Relaxed structures from a DFT study of these cases:
- MoCl5 adsorbed on a full inhibitor layer of phenol (bound by phenol + OH* → C6H5O* + H2O; 4.1 per nm²) on amorphous SiO2 with 4.1 OH per nm²
- the reaction [C6H5O]* + MoCl5 → Cl* + [C6H5O]MoCl4 at a full inhibitor layer of phenol (bound by phenol + OH* → C6H5O* + H2O; 4.1 per nm²) on amorphous SiO2 with 4.1 OH per nm²
- MoCl5 adsorbed on a full inhibitor layer of phenol (bound by phenol + OH* → C6H5O* + H2O; 4.1 per nm²), less one molecule per cell, on amorphous SiO2 with 4.1 OH per nm²
- the reaction [C6H5O]* + MoCl5 → Cl* + [C6H5O]MoCl4 at a full inhibitor layer of phenol (bound by phenol + OH* → C6H5O* + H2O; 4.1 per nm²), less one molecule per cell, on amorphous SiO2 with 4.1 OH per nm²
- the reaction O-H* + MoCl5 → O-MoCl4* + HCl at a full inhibitor layer of phenol (bound by phenol + OH* → C6H5O* + H2O; 4.1 per nm²), less one molecule per cell, on amorphous SiO2 with 4.1 OH per nm²

They can include metastable forms and reference structures, such as a clean host or a free molecule. Learned potentials proposed many of the starting structures, and made any amorphous part.

A slab (C30Cl5H32MoO60Si29, net moment 1 μB), relaxed in r2SCAN+rVV10 with the first 34 atoms held:
157
Lattice="12.0481 0 0 -0.1842 12.0409 0 0 0 30" pbc="T T F"
H 6.495 8.504 6
H 1.397 2.37 6.221
H 5.891 4.253 6.189
H 11.44 11.547 6.236
O 0.269 11.591 6.618
O 0.771 2.226 6.933
O 8.161 3.645 7.092
H 10.633 4.226 7.212
Si 6.606 3.958 7.436
Si 6.571 8.685 7.449
Si 0.771 0.764 7.654
O 7.192 10.182 7.744
H 2.94 4.14 7.884
Si 9.444 3.98 8.027
O 5.941 2.668 8.148
O 7.549 7.546 8.092
O 5.076 8.57 8.086
O 2.237 0.405 8.21
O 6.488 5.182 8.481
O 9.145 0.083 8.704
O 11.695 0.874 8.784
O 9.067 5.368 8.81
O 3.884 10.753 8.875
O 9.703 2.679 8.951
Si 7.654 6.183 8.968
Si 7.948 10.878 9.001
Si 3.326 0.06 9.346
Si 10.2 1.178 9.301
Si 4.285 9.267 9.312
O 8.806 9.659 9.647
O 2.968 8.441 9.835
O 6.863 11.426 10.101
O 5.329 9.28 10.562
O 2.308 11.819 10.685
Si 3.01 4.298 9.326
O 3.028 5.894 9.445
O 4.471 1.162 9.66
Si 5.357 2.515 9.661
O 4.372 3.741 9.992
O 1.792 3.604 10.144
O 7.32 6.454 10.523
Si 2.856 7.016 10.563
O 6.528 2.63 10.787
O 10.332 1.104 10.906
O 1.404 6.762 11.248
Si 9.207 9.487 11.214
O 10.682 10.044 11.488
O 11.734 3.264 11.567
O 4.136 7.022 11.572
Si 1.304 3.31 11.663
O 9.026 7.973 11.721
Si 7.11 11.48 11.711
O 9.026 3.185 11.779
Si 10.439 2.371 11.921
Si 4.973 8.389 11.913
Si 7.591 2.445 11.992
Si 7.681 7.093 11.957
Si 2.015 0.294 12.138
O 7.927 0.869 12.065
O 8.187 10.366 12.093
O 1.987 1.93 12.209
O 0.321 11.847 12.358
O 6.414 7.967 12.508
O 1.713 4.57 12.635
Si 1.173 6.114 12.722
O 5.876 11.278 12.745
O 3.975 9.246 12.848
Si 11.414 10.638 12.8
O 8.003 5.972 13.061
O 11.716 6.094 13.334
O 0.225 9.383 13.344
O 2.753 11.607 13.257
O 10.679 1.845 13.419
O 7.043 2.791 13.483
O 1.923 7.204 13.673
Si 3.354 10.259 13.946
O 10.369 11.286 13.879
H 5.755 5.094 14.004
Si 1.136 8.478 14.333
Si 5.916 11.292 14.386
Si 10.21 0.727 14.479
H 3.407 4.535 14.463
Si 8.407 5.996 14.636
O 8.671 1.043 14.841
Si 7.281 1.877 14.813
O 9.731 6.913 14.843
O 6.117 0.771 14.917
C 5.26 5.51 14.874
Si 11.282 6.504 14.863
O 2.275 9.477 14.872
O 7.19 10.426 14.875
O 4.543 10.672 14.941
O 8.805 4.512 15.097
C 3.937 5.189 15.146
H 0.651 2.861 15.361
O 0.089 7.809 15.377
H 9.472 9.415 15.395
O 7.255 6.702 15.538
H 8.226 4.067 15.742
C 5.946 6.361 15.738
C 1.099 1.967 15.782
H 3.094 2.753 15.83
O 11.645 5.225 15.798
O 10.99 0.935 15.888
C 0.296 0.875 16.084
C 2.465 1.9 16.054
O 7.117 2.862 16.101
C 7.603 10.117 16.148
C 3.292 5.709 16.263
C 8.872 9.565 16.281
H 2.259 5.449 16.469
C 3.025 0.765 16.619
C 0.658 11.762 16.644
H 4.085 0.73 16.833
H 0.01 10.912 16.823
H 10.409 3.216 16.869
C 5.308 6.902 16.851
C 2.029 11.713 16.91
C 11.38 5.103 17.149
C 3.983 6.572 17.108
H 5.802 10.736 17.161
H 5.022 3.738 17.339
C 6.793 10.309 17.264
H 2.466 10.804 17.302
C 6.757 2.484 17.391
H 5.867 7.564 17.501
C 9.323 9.179 17.533
C 10.711 3.967 17.588
H 10.303 8.727 17.631
H 8.454 1.193 17.667
H 0.3 6.941 17.693
C 5.61 3.046 17.932
H 3.491 6.988 17.981
C 7.557 1.611 18.112
C 11.81 6.072 18.051
C 7.262 9.926 18.516
C 8.521 9.357 18.658
C 10.447 3.817 18.944
Cl 1.278 2.018 19.188
C 5.25 2.708 19.23
Cl 0.655 9.721 19.223
Cl 10.731 0.073 19.328
H 9.918 2.936 19.287
C 7.186 1.288 19.413
C 11.54 5.907 19.405
H 6.627 10.075 19.382
H 8.879 9.055 19.634
H 4.35 3.13 19.66
Mo 0.766 11.934 19.791
C 10.856 4.785 19.856
H 7.806 0.608 19.984
C 6.034 1.83 19.972
H 11.87 6.664 20.107
Cl 3.038 11.647 20.199
H 10.645 4.661 20.911
H 5.746 1.569 20.982
Cl 0.356 12.02 21.985

A slab (C30Cl5H32MoO60Si29, net moment 1 μB), relaxed in r2SCAN+rVV10 with the first 34 atoms held:
157
Lattice="12.0481 0 0 -0.1842 12.0409 0 0 0 30" pbc="T T F"
H 6.495 8.504 6
H 1.397 2.37 6.221
H 5.891 4.253 6.189
H 11.44 11.547 6.236
O 0.269 11.591 6.618
O 0.771 2.226 6.933
O 8.161 3.645 7.092
H 10.633 4.226 7.212
Si 6.606 3.958 7.436
Si 6.571 8.685 7.449
Si 0.771 0.764 7.654
O 7.192 10.182 7.744
H 2.94 4.14 7.884
Si 9.444 3.98 8.027
O 5.941 2.668 8.148
O 7.549 7.546 8.092
O 5.076 8.57 8.086
O 2.237 0.405 8.21
O 6.488 5.182 8.481
O 9.145 0.083 8.704
O 11.695 0.874 8.784
O 9.067 5.368 8.81
O 3.884 10.753 8.875
O 9.703 2.679 8.951
Si 7.654 6.183 8.968
Si 7.948 10.878 9.001
Si 3.326 0.06 9.346
Si 10.2 1.178 9.301
Si 4.285 9.267 9.312
O 8.806 9.659 9.647
O 2.968 8.441 9.835
O 6.863 11.426 10.101
O 5.329 9.28 10.562
O 2.308 11.819 10.685
Si 3.009 4.3 9.329
O 3.009 5.895 9.468
O 4.471 1.164 9.661
Si 5.359 2.517 9.663
O 4.375 3.744 9.99
O 1.793 3.601 10.145
O 7.299 6.469 10.511
Si 2.85 7.024 10.582
O 6.531 2.632 10.791
O 10.345 1.107 10.905
Si 9.211 9.48 11.211
O 1.411 6.781 11.297
O 10.692 10.028 11.473
O 11.738 3.273 11.577
O 4.136 7.033 11.584
Si 1.307 3.317 11.666
O 9.023 7.965 11.717
Si 7.117 11.476 11.713
O 9.035 3.177 11.794
Si 10.451 2.365 11.931
Si 7.67 7.098 11.944
Si 4.973 8.4 11.923
O 7.949 0.862 12.041
Si 7.6 2.433 11.992
Si 2.022 0.296 12.136
O 8.192 10.358 12.093
O 1.989 1.933 12.211
O 0.333 11.837 12.347
O 6.416 7.973 12.515
O 1.725 4.571 12.643
Si 1.194 6.115 12.769
Si 11.434 10.619 12.78
O 5.898 11.29 12.768
O 3.985 9.254 12.871
O 7.981 5.939 13.01
O 2.774 11.616 13.244
O 0.252 9.362 13.31
O 10.718 1.823 13.42
O 11.744 6.074 13.402
O 7.043 2.753 13.486
O 1.937 7.204 13.729
O 10.393 11.257 13.862
H 5.85 4.774 14.049
Si 3.357 10.278 13.961
H 3.481 4.239 14.445
Si 1.141 8.495 14.353
Si 5.932 11.293 14.411
Si 10.253 0.697 14.477
Si 8.445 5.898 14.557
H 0.94 2.155 14.723
O 8.706 1.006 14.809
Si 7.333 1.865 14.827
O 9.694 6.915 14.795
O 8.957 4.4 14.865
C 5.316 5.252 14.859
Si 11.255 6.542 14.896
O 2.262 9.517 14.888
O 7.182 10.384 14.894
O 6.164 0.764 14.968
O 4.544 10.697 14.955
C 3.982 4.947 15.094
H 3.334 1.986 15.381
O 0.064 7.851 15.386
H 9.555 9.596 15.426
C 1.251 1.49 15.52
O 7.291 6.458 15.557
H 8.659 4.02 15.704
C 5.968 6.155 15.698
O 11.008 0.859 15.901
C 2.585 1.406 15.907
O 11.587 5.343 15.942
O 7.248 2.853 16.119
C 3.289 5.549 16.14
C 0.295 0.737 16.197
C 7.608 10.071 16.161
H 2.246 5.309 16.317
C 8.927 9.654 16.303
C 5.282 6.779 16.735
C 3.945 6.475 16.945
C 2.961 0.589 16.966
C 10.972 4.907 17.083
H 0.248 3.232 17.188
H 5.734 10.452 17.153
H 4.001 0.541 17.268
H 9.541 6.52 17.256
C 6.765 10.139 17.267
C 0.477 11.951 17.252
C 6.858 2.474 17.396
H 5.28 3.922 17.413
H 5.81 7.485 17.364
H 8.383 0.975 17.608
C 9.407 9.309 17.558
C 1.811 11.885 17.634
C 11.459 3.736 17.654
C 9.907 5.59 17.673
H 10.439 8.988 17.662
H 3.416 6.962 17.754
H 11.759 11.384 17.769
C 5.794 3.152 17.975
C 7.545 1.48 18.077
C 7.258 9.782 18.518
H 2.092 11.249 18.464
C 8.576 9.369 18.673
C 10.86 3.229 18.799
C 9.313 5.066 18.817
Cl 0.623 6.866 18.837
H 11.238 2.308 19.227
C 5.411 2.821 19.268
H 8.476 5.591 19.261
C 7.147 1.158 19.37
C 9.78 3.885 19.381
H 6.599 9.831 19.377
H 4.579 3.344 19.724
H 8.956 9.097 19.651
Cl 3.5 9.186 19.832
H 7.679 0.381 19.906
C 6.085 1.824 19.968
H 9.3 3.475 20.261
Cl 0.373 9.742 20.289
Mo 1.763 7.889 20.437
Cl 3.228 6.107 20.601
H 5.781 1.569 20.976
Cl 1.251 7.682 22.601

A slab (C30Cl5H32MoO60Si29, net moment 1 μB), relaxed in r2SCAN+rVV10 with the first 34 atoms held:
157
Lattice="12.0481 0 0 -0.1842 12.0409 0 0 0 30" pbc="T T F"
H 6.495 8.504 6
H 1.397 2.37 6.221
H 5.891 4.253 6.189
H 11.44 11.547 6.236
O 0.269 11.591 6.618
O 0.771 2.226 6.933
O 8.161 3.645 7.092
H 10.633 4.226 7.212
Si 6.606 3.958 7.436
Si 6.571 8.685 7.449
Si 0.771 0.764 7.654
O 7.192 10.182 7.744
H 2.94 4.14 7.884
Si 9.444 3.98 8.027
O 5.941 2.668 8.148
O 7.549 7.546 8.092
O 5.076 8.57 8.086
O 2.237 0.405 8.21
O 6.488 5.182 8.481
O 9.145 0.083 8.704
O 11.695 0.874 8.784
O 9.067 5.368 8.81
O 3.884 10.753 8.875
O 9.703 2.679 8.951
Si 7.654 6.183 8.968
Si 7.948 10.878 9.001
Si 3.326 0.06 9.346
Si 10.2 1.178 9.301
Si 4.285 9.267 9.312
O 8.806 9.659 9.647
O 2.968 8.441 9.835
O 6.863 11.426 10.101
O 5.329 9.28 10.562
O 2.308 11.819 10.685
Si 3.01 4.298 9.326
O 3.028 5.894 9.446
O 4.471 1.162 9.66
Si 5.357 2.515 9.661
O 4.373 3.741 9.992
O 1.792 3.603 10.144
O 7.318 6.455 10.522
Si 2.856 7.016 10.563
O 6.529 2.63 10.787
O 10.333 1.105 10.906
O 1.404 6.763 11.248
Si 9.206 9.486 11.214
O 10.682 10.043 11.488
O 11.733 3.266 11.566
O 4.136 7.022 11.573
Si 1.303 3.31 11.663
O 9.025 7.972 11.721
Si 7.11 11.479 11.712
O 9.025 3.184 11.782
Si 10.44 2.371 11.922
Si 4.973 8.389 11.914
Si 7.591 2.443 11.992
Si 7.68 7.093 11.957
Si 2.014 0.294 12.138
O 7.93 0.868 12.063
O 8.186 10.364 12.093
O 1.985 1.929 12.209
O 0.322 11.845 12.357
O 6.414 7.967 12.509
O 1.713 4.57 12.634
Si 1.173 6.113 12.721
O 5.877 11.281 12.747
O 3.975 9.247 12.848
Si 11.414 10.636 12.799
O 8.001 5.97 13.059
O 11.716 6.094 13.333
O 0.225 9.38 13.343
O 2.752 11.607 13.258
O 10.685 1.844 13.419
O 7.039 2.786 13.483
O 1.923 7.202 13.674
Si 3.353 10.26 13.946
O 10.371 11.284 13.88
H 5.753 5.073 14.006
Si 1.136 8.477 14.334
Si 5.916 11.292 14.388
Si 10.214 0.726 14.478
H 3.4 4.531 14.459
Si 8.413 5.978 14.631
O 8.674 1.042 14.838
Si 7.284 1.876 14.815
O 9.731 6.902 14.846
O 6.121 0.77 14.925
C 5.26 5.49 14.876
Si 11.283 6.5 14.863
O 2.274 9.477 14.872
O 7.189 10.422 14.874
O 4.542 10.673 14.942
O 8.822 4.488 15.066
C 3.933 5.18 15.144
H 0.667 2.853 15.374
O 0.088 7.807 15.377
H 9.475 9.417 15.388
O 7.263 6.662 15.551
H 8.269 4.055 15.74
C 5.951 6.332 15.745
C 1.108 1.956 15.798
O 11.652 5.222 15.795
O 10.993 0.935 15.887
H 3.107 2.733 15.863
C 0.297 0.868 16.091
C 2.472 1.882 16.079
O 7.129 2.86 16.105
C 7.602 10.102 16.144
C 3.29 5.701 16.261
C 8.873 9.555 16.274
H 2.255 5.448 16.465
C 3.022 0.743 16.647
C 0.65 11.751 16.656
H 10.399 3.213 16.848
H -0.004 10.904 16.828
H 4.08 0.704 16.871
C 5.315 6.873 16.859
C 2.018 11.695 16.93
C 11.383 5.09 17.145
C 3.987 6.554 17.112
H 5.796 10.702 17.16
H 5.064 3.808 17.339
C 6.789 10.28 17.261
H 2.448 10.783 17.323
C 6.748 2.487 17.39
H 5.879 7.528 17.512
C 9.325 9.161 17.523
C 10.703 3.956 17.573
H 10.307 8.714 17.618
H 8.39 1.126 17.665
H 0.317 6.916 17.706
C 5.622 3.091 17.929
H 3.497 6.971 17.985
C 7.508 1.577 18.109
C 11.821 6.048 18.056
C 7.258 9.888 18.51
C 8.521 9.325 18.649
C 10.437 3.796 18.928
Cl 1.266 2.016 19.192
C 5.242 2.759 19.223
Cl 0.621 9.715 19.237
Cl 10.708 0.074 19.326
H 9.901 2.915 19.261
C 7.118 1.261 19.406
C 11.55 5.871 19.409
H 6.622 10.025 19.377
H 8.88 9.017 19.623
H 4.36 3.218 19.653
C 10.856 4.751 19.848
Mo 0.743 11.933 19.793
H 7.708 0.552 19.975
C 5.988 1.847 19.964
H 11.888 6.618 20.118
Cl 3.01 11.63 20.218
H 10.645 4.618 20.902
H 5.685 1.592 20.971
Cl 0.51 0 21.984

A slab (C30H32O60Si29), relaxed in r2SCAN+rVV10 with the first 34 atoms held:
151
Lattice="12.0481 0 0 -0.1842 12.0409 0 0 0 27.5" pbc="T T F"
H 6.495 8.504 6
H 1.397 2.37 6.221
H 5.891 4.253 6.189
H 11.44 11.547 6.235
O 0.269 11.591 6.618
O 0.771 2.226 6.933
O 8.161 3.645 7.092
H 10.633 4.226 7.212
Si 6.606 3.958 7.436
Si 6.571 8.685 7.449
Si 0.771 0.764 7.654
O 7.192 10.182 7.743
H 2.94 4.14 7.884
Si 9.444 3.98 8.027
O 5.941 2.668 8.148
O 7.549 7.546 8.092
O 5.076 8.57 8.086
O 2.237 0.405 8.21
O 6.488 5.182 8.481
O 9.145 0.083 8.704
O 11.695 0.874 8.784
O 9.067 5.368 8.81
O 3.884 10.753 8.875
O 9.703 2.679 8.951
Si 7.654 6.183 8.968
Si 7.948 10.878 9
Si 3.326 0.06 9.347
Si 10.2 1.178 9.301
Si 4.285 9.267 9.312
O 8.806 9.659 9.647
O 2.968 8.441 9.835
O 6.863 11.426 10.101
O 5.329 9.28 10.562
O 2.308 11.819 10.685
Si 3.008 4.298 9.327
O 3.026 5.894 9.449
O 4.472 1.162 9.66
Si 5.357 2.516 9.661
O 4.371 3.741 9.992
O 1.79 3.606 10.146
O 7.317 6.457 10.521
Si 2.857 7.018 10.566
O 6.53 2.634 10.788
O 10.332 1.101 10.906
Si 9.208 9.484 11.213
O 1.408 6.77 11.257
O 10.686 10.037 11.479
O 11.733 3.259 11.57
O 4.138 7.024 11.574
Si 1.302 3.31 11.665
O 9.024 7.971 11.722
Si 7.111 11.477 11.711
O 9.03 3.179 11.789
Si 10.442 2.361 11.928
Si 4.973 8.392 11.916
Si 7.593 2.441 11.992
Si 7.678 7.093 11.956
Si 2.015 0.295 12.138
O 7.929 0.866 12.058
O 8.19 10.365 12.093
O 1.989 1.931 12.208
O 0.321 11.846 12.348
O 6.414 7.969 12.511
O 1.704 4.571 12.638
Si 1.172 6.116 12.727
O 5.878 11.276 12.746
Si 11.425 10.628 12.787
O 3.973 9.247 12.852
O 7.998 5.966 13.054
O 11.706 6.112 13.322
O 0.247 9.374 13.316
O 2.752 11.606 13.256
O 10.691 1.827 13.423
O 7.043 2.778 13.486
O 1.923 7.192 13.693
O 10.381 11.263 13.873
H 5.791 4.997 13.993
Si 3.348 10.261 13.95
Si 1.137 8.479 14.333
H 3.454 4.378 14.432
Si 5.913 11.285 14.387
Si 10.224 0.703 14.479
Si 8.408 5.97 14.626
O 8.677 1.013 14.82
Si 7.296 1.858 14.809
O 9.715 6.909 14.845
O 6.126 0.761 14.928
C 5.279 5.403 14.856
Si 11.271 6.515 14.851
O 2.27 9.48 14.879
O 7.181 10.405 14.873
O 4.539 10.672 14.943
O 8.833 4.484 15.058
C 3.961 5.049 15.116
H 0.761 2.662 15.243
O 0.07 7.825 15.368
H 9.489 9.463 15.417
O 7.243 6.636 15.545
H 8.294 4.042 15.736
C 5.938 6.269 15.726
C 1.146 1.797 15.772
H 3.178 2.482 15.826
O 11.65 5.235 15.776
O 10.974 0.894 15.903
C 2.491 1.694 16.11
O 7.163 2.834 16.109
C 7.579 10.077 16.144
C 0.276 0.78 16.153
C 3.292 5.556 16.225
C 8.864 9.568 16.292
H 2.264 5.271 16.421
C 2.96 0.594 16.82
H 10.543 3.136 16.795
C 5.275 6.796 16.832
C 0.548 11.71 16.853
H 4.009 0.53 17.08
C 11.382 5.076 17.119
C 3.955 6.436 17.074
H 5.737 10.602 17.131
H -0.161 10.94 17.134
C 6.741 10.212 17.247
C 1.894 11.625 17.186
C 6.807 2.444 17.393
H 5.131 3.777 17.394
C 10.788 3.89 17.532
H 5.813 7.471 17.486
C 9.306 9.174 17.546
H 8.432 1.055 17.61
H 10.299 8.753 17.648
H 0.171 6.963 17.703
H 2.256 10.757 17.725
H 3.444 6.841 17.941
C 5.698 3.05 17.964
C 11.734 6.056 18.042
C 7.569 1.512 18.082
C 7.2 9.818 18.5
C 8.477 9.295 18.657
C 10.528 3.694 18.881
H 10.059 2.771 19.202
C 5.342 2.705 19.261
C 7.2 1.18 19.381
C 11.461 5.848 19.39
H 6.543 9.92 19.356
H 8.821 8.976 19.633
H 4.472 3.167 19.713
C 10.856 4.672 19.814
H 7.787 0.45 19.925
C 6.09 1.772 19.972
H 11.731 6.612 20.109
H 10.645 4.516 20.864
H 5.81 1.509 20.984

A slab (C30H32O60Si29), relaxed in r2SCAN+rVV10 with the first 34 atoms held:
151
Lattice="12.0481 0 0 -0.1842 12.0409 0 0 0 27.5" pbc="T T F"
H 6.495 8.504 6
H 1.397 2.37 6.221
H 5.891 4.253 6.189
H 11.44 11.547 6.235
O 0.269 11.591 6.618
O 0.771 2.226 6.933
O 8.161 3.645 7.092
H 10.633 4.226 7.212
Si 6.606 3.958 7.436
Si 6.571 8.685 7.449
Si 0.771 0.764 7.654
O 7.192 10.182 7.743
H 2.94 4.14 7.884
Si 9.444 3.98 8.027
O 5.941 2.668 8.148
O 7.549 7.546 8.092
O 5.076 8.57 8.086
O 2.237 0.405 8.21
O 6.488 5.182 8.481
O 9.145 0.083 8.704
O 11.695 0.874 8.784
O 9.067 5.368 8.81
O 3.884 10.753 8.875
O 9.703 2.679 8.951
Si 7.654 6.183 8.968
Si 7.948 10.878 9
Si 3.326 0.06 9.347
Si 10.2 1.178 9.301
Si 4.285 9.267 9.312
O 8.806 9.659 9.647
O 2.968 8.441 9.835
O 6.863 11.426 10.101
O 5.329 9.28 10.562
O 2.308 11.819 10.685
Si 3.011 4.3 9.329
O 3.014 5.895 9.465
O 4.47 1.164 9.661
Si 5.359 2.516 9.661
O 4.375 3.744 9.991
O 1.794 3.602 10.146
O 7.304 6.464 10.515
Si 2.853 7.023 10.578
O 6.536 2.63 10.781
O 10.349 1.11 10.904
Si 9.2 9.478 11.215
O 1.413 6.781 11.291
O 10.68 10.026 11.482
O 11.739 3.28 11.578
O 4.135 7.034 11.585
Si 1.309 3.319 11.667
O 9.016 7.963 11.728
Si 7.115 11.485 11.712
O 9.038 3.183 11.785
Si 10.453 2.371 11.928
Si 4.975 8.399 11.923
O 7.956 0.868 12.04
Si 7.603 2.44 11.983
Si 7.669 7.086 11.953
Si 2.013 0.296 12.134
O 8.178 10.356 12.094
O 1.983 1.932 12.213
O 0.323 11.838 12.343
O 6.414 7.963 12.519
O 1.732 4.573 12.643
Si 1.197 6.117 12.762
Si 11.426 10.621 12.784
O 5.884 11.319 12.757
O 3.994 9.257 12.875
O 7.977 5.925 13.02
O 2.761 11.613 13.243
O 0.251 9.37 13.317
O 10.719 1.825 13.416
O 11.744 6.078 13.387
O 7.036 2.776 13.468
O 1.936 7.206 13.726
O 10.382 11.261 13.865
Si 3.356 10.281 13.958
H 5.746 4.787 14.095
Si 1.14 8.496 14.353
Si 5.92 11.332 14.399
Si 10.238 0.704 14.469
H 3.358 4.398 14.569
Si 8.478 5.83 14.552
O 8.697 1.033 14.804
Si 7.328 1.906 14.819
H 0.946 2.184 14.786
O 9.051 4.327 14.757
O 9.705 6.869 14.824
C 5.277 5.259 14.95
Si 11.275 6.524 14.893
O 2.267 9.513 14.888
O 7.173 10.422 14.875
O 4.538 10.725 14.948
O 6.157 0.8 14.957
C 3.934 5.037 15.228
O 0.062 7.847 15.383
H 9.488 9.48 15.389
C 1.245 1.474 15.549
H 3.333 1.956 15.451
O 7.353 6.307 15.613
H 9.083 4.032 15.676
C 6.02 6.074 15.798
O 10.993 0.867 15.897
C 2.574 1.355 15.939
O 11.65 5.314 15.911
O 7.237 2.893 16.103
C 7.588 10.099 16.14
C 0.276 0.7 16.182
C 3.327 5.629 16.331
C 8.877 9.592 16.273
H 2.277 5.454 16.536
C 2.935 0.473 16.95
C 5.423 6.685 16.896
C 11.115 4.886 17.097
H 5.759 10.625 17.148
H 0.523 3.324 17.221
C 4.077 6.461 17.156
C 0.444 11.837 17.177
H 3.972 0.399 17.253
H 9.552 6.374 17.25
C 6.767 10.242 17.255
C 6.947 2.498 17.395
H 5.217 3.757 17.463
H 6.028 7.324 17.529
C 9.345 9.226 17.526
H 8.644 1.19 17.565
H 10.349 8.828 17.619
H 11.715 11.246 17.647
C 1.776 11.733 17.561
C 11.713 3.781 17.696
C 10.012 5.498 17.693
C 5.839 3.062 18.014
H 3.613 6.937 18.012
C 7.774 1.605 18.063
H 2.051 11.034 18.342
C 7.248 9.869 18.505
C 8.533 9.36 18.65
C 11.193 3.277 18.879
C 9.499 4.975 18.876
H 11.661 2.409 19.33
C 5.559 2.72 19.33
H 8.63 5.443 19.324
C 7.476 1.269 19.378
H 6.606 9.983 19.371
C 10.082 3.866 19.473
H 8.899 9.068 19.626
H 4.697 3.158 19.82
H 8.118 0.57 19.901
C 6.374 1.824 20.016
H 9.667 3.458 20.386
H 6.15 1.561 21.042

A slab (C30Cl5H32MoO60Si29, net moment 1 μB), relaxed in r2SCAN+rVV10 with the first 34 atoms held:
157
Lattice="12.0481 0 0 -0.1842 12.0409 0 0 0 30" pbc="T T F"
H 6.495 8.504 6
H 1.397 2.37 6.221
H 5.891 4.253 6.189
H 11.44 11.547 6.235
O 0.269 11.591 6.618
O 0.771 2.226 6.933
O 8.161 3.645 7.092
H 10.633 4.226 7.212
Si 6.606 3.958 7.436
Si 6.571 8.685 7.449
Si 0.771 0.764 7.654
O 7.192 10.182 7.744
H 2.94 4.14 7.884
Si 9.444 3.98 8.027
O 5.941 2.668 8.148
O 7.549 7.546 8.092
O 5.076 8.57 8.086
O 2.237 0.405 8.21
O 6.488 5.182 8.481
O 9.145 0.083 8.704
O 11.695 0.874 8.784
O 9.067 5.368 8.81
O 3.884 10.753 8.875
O 9.703 2.679 8.951
Si 7.654 6.183 8.968
Si 7.948 10.878 9.001
Si 3.326 0.06 9.346
Si 10.2 1.178 9.301
Si 4.285 9.267 9.312
O 8.806 9.659 9.647
O 2.968 8.441 9.835
O 6.863 11.426 10.101
O 5.329 9.28 10.562
O 2.308 11.819 10.685
Si 3.009 4.308 9.321
O 3.043 5.904 9.423
O 4.471 1.165 9.662
Si 5.356 2.521 9.668
O 4.366 3.744 9.987
O 1.787 3.636 10.148
Si 2.841 7.014 10.548
O 7.37 6.386 10.555
O 6.498 2.658 10.828
O 10.298 1.084 10.911
O 1.363 6.759 11.177
Si 9.213 9.481 11.212
O 11.701 3.254 11.51
O 10.697 10.025 11.476
O 4.109 7.019 11.571
O 9.011 3.184 11.738
Si 1.265 3.337 11.652
O 9.013 7.971 11.741
Si 7.108 11.474 11.707
Si 10.416 2.368 11.908
Si 4.954 8.387 11.901
Si 7.572 2.481 12.031
Si 7.683 7.067 11.984
Si 1.999 0.315 12.124
O 7.829 0.889 12.129
O 8.235 10.407 12.085
O 1.953 1.954 12.204
O 0.311 11.855 12.348
O 6.405 7.958 12.448
O 1.593 4.611 12.636
Si 1.079 6.169 12.664
O 5.866 11.13 12.681
O 3.952 9.245 12.832
Si 11.382 10.662 12.794
O 7.972 6.039 13.225
O 11.608 6.245 13.254
O 2.739 11.638 13.251
O 10.664 1.9 13.424
O 0.151 9.416 13.409
O 7.168 2.927 13.554
O 1.864 7.256 13.584
O 10.333 11.341 13.841
Si 3.352 10.278 13.917
H 5.817 5.518 14.03
Si 1.113 8.496 14.33
Si 5.919 11.28 14.312
Si 10.236 0.768 14.499
O 6.13 0.806 14.607
H 3.593 4.723 14.687
C 5.238 6.091 14.742
Si 7.29 1.891 14.82
Si 8.162 6.544 14.779
Si 11.183 6.601 14.808
O 9.664 7.12 14.846
O 2.259 9.507 14.832
O 8.703 1.102 14.882
O 7.199 10.493 14.888
O 4.531 10.728 14.91
H 0.589 3.156 14.959
C 3.984 5.637 15.119
O 7.041 7.68 15.085
C 5.744 7.257 15.318
H 9.551 9.615 15.333
O 0.117 7.773 15.394
H 0.853 11.361 15.402
O 11.296 5.25 15.676
O 11.139 1.015 15.81
C 0.874 3.54 15.93
O 7.97 5.492 16.033
C 3.238 6.344 16.049
H 4.479 1.711 16.066
C 7.748 10.416 16.143
O 6.964 2.598 16.247
C 4.98 7.995 16.208
C 9.046 9.925 16.235
H 2.306 2.014 16.332
C 0.246 4.678 16.421
H 2.273 5.977 16.355
C 0.587 11.487 16.443
C 3.73 7.524 16.581
H 5.395 8.896 16.635
C 1.827 2.907 16.713
C 11.794 0.318 16.78
C 4.937 1.543 17.029
H 2.068 10.129 17.17
H 6.036 11.161 17.225
C 6.244 1.956 17.25
Cl 9.527 3.362 17.319
H 3.147 8.075 17.31
C 7.053 10.79 17.287
C 1.269 10.805 17.444
H 10.676 9.459 17.531
C 9.661 9.831 17.471
H 10.605 3.95 17.744
C 0.563 5.179 17.682
H 3.229 0.561 17.863
Cl 5.608 4.827 17.892
Mo 7.752 5.644 17.892
C 4.239 0.906 18.046
C 2.15 3.392 17.976
H 0.099 6.088 18.028
C 11.471 0.542 18.113
Cl 9.82 6.691 18.163
H 10.665 1.219 18.357
C 6.828 1.782 18.497
C 1.515 4.526 18.455
C 7.681 10.672 18.525
H 2.9 2.896 18.576
Cl 6.889 7.576 18.596
C 8.98 10.203 18.624
H 7.842 2.103 18.669
C 0.946 11.013 18.78
C -0.061 11.913 19.106
C 4.808 0.741 19.303
H 1.774 4.926 19.428
H 7.131 10.941 19.416
C 6.097 1.205 19.526
H 9.457 10.109 19.591
H 1.485 10.486 19.559
Cl 8.091 4.63 19.924
H 11.913 0.047 20.144
H 4.245 0.268 20.098
H 6.556 1.103 20.502
